Computed values

1. AgMg2AlTe4 in I-42m, temperature: 300, carriers: holes, doping: 19: r²SCAN's bands with HSE06's correction to the gap (with spin-orbit coupling) calculated band gap including spin-orbit coupling 2.49 eV
2. Al2BiP in I-42d, temperature: 300, mass of: Bi, mass: 121.8: Boltzmann equation in r²SCAN+rVV10, with Bi's mass set to 121.8 Tr(κph)/3 at room temperature from the phonon Boltzmann equation at the r2SCAN level, with one atomic species assigned a different mass 24.40 W/mK, lattice thermal conductivity along the most conductive direction at room temperature (BTE, r2SCAN, atomic mass of one element changed) 25.50 W/mK, lattice thermal conductivity along the least conductive direction at room temperature (BTE, r2SCAN, one element's atomic mass modified) 22.20 W/mK, ratio of κph along the most conductive direction to that along the least conductive at room temperature with one element assigned a different mass (Boltzmann transport, r²SCAN meta-GGA) 1.15, isotopically pure average lattice thermal conductivity at room temperature (r2SCAN, BTE, one element's mass changed) 24.40 W/mK, mean relative phonon linewidth at room temperature (BTE, r2SCAN, one element's mass changed) 0.53 %